First-principles data

C17H23 in P-3, no. 147; r2SCAN+rVV10; atomic volume 8.4 Å3/atom
Cu2Pb4S8Sr3 in P-1, no. 2; r2SCAN meta-GGA; volumetric mass density 5.77 g/cm³; decomposition energy ΔEd (compound minus competing phases) 36 meV/atom; E_coh per atom 4.01 eV per atom
AsIr3P in I4/mmm, no. 139; r2SCAN meta-GGA; E_f -0.30 eV per atom
Bi2HgIr11Ni2Sn12(0001) surface in R-3m, no. 166, no spin; r2SCAN meta-GGA; γ_surf 0.38 J/m2
Fe2SiTa in Fm-3m, no. 225; r2SCAN meta-GGA; atomic volume 12.4 Å3/atom
Co3GaSb2Ta3(031) surface in Imm2, no. 44, no spin; r2SCAN meta-GGA; γ_surf 1.84 J/m2
AgClSb2Te3 in P2_1/m, no. 11; r2SCAN+rVV10; B0 35 GPa
NaTe6Tl9 in I4/m, no. 87; r2SCAN meta-GGA; volumetric mass density 8.40 g/cm³; decomposition energy ΔEd (compound minus competing phases) 16 meV/atom; E_coh per atom 2.49 eV per atom; Fermi-level density of states 0.40 per eV per atom
Zr3Pd5In in P4/nmm; r2SCAN meta-GGA; E_f -0.70 eV per atom
Hf24O64PoSi7 in C2, no. 5; r2SCAN meta-GGA; E_f -3.51 eV per atom
InHf3S6 in P-31m; r2SCAN meta-GGA; E_f -1.59 eV per atom
BiGeO6Ta(0001) surface in P312, no. 149, another cut; r2SCAN meta-GGA (remark: may be polar); γ_surf 2.14 J/m2
Cd2Si2SbAs3 in C2; r2SCAN+rVV10; atomic volume 25.1 Å3/atom
NOSc2(110) surface in P4/mmm, no. 123; r2SCAN meta-GGA; work function 1.45 eV
Zn2Ti3O8 in Pmn21; r2SCAN meta-GGA; atomic volume 10.7 Å3/atom
Ba2Be2HfO6 in C2/m; r2SCAN meta-GGA; magnetization M 0.00 μ_B/atom